alpha-quartz SiO2 (P3221), S on O's site next to Zr on Si's site, net spin 1 μB at charge +3 and 0 μB at charge +2, in a metastable form at charge +3 by DD-r2SCAN (remark: it has rearranged away from the named sites; an unsure charge correction) → mass-weighted displacement ΔQ between the charge states (+3/+2) 2.87 amu^½ Å, largest displacement of an atom between the charge states (+3/+2) 0.26 Å
monoclinic hafnium dioxide (P2_1/c), complex formed by an oxygen-site vacancy and a barium dopant on a hafnium site, charge +1, spin 1/2, on the O site with 3 Hf at a mean 2.08 Å, about C1 symmetry, nucleus: Hf with 7 O at 2.02 to 2.32 Å, 4.81 Å from the atom with the most spin by PBEsol on HSE06 geometries (remark: this charge is never the stable one; the isotropic part lacks core polarization) → isotropic ¹⁷⁷Hf hyperfine coupling a -0.59 MHz, axial ¹⁷⁷Hf hyperfine coupling b (A∥ = a + 2b) 0.04 MHz